Simulation summary

## Zn3WN4 in Pmn21
GGA-PBEsol results
direction-averaged hole mass m<sub>h</sub> (harmonic mean): 1.350 mₑ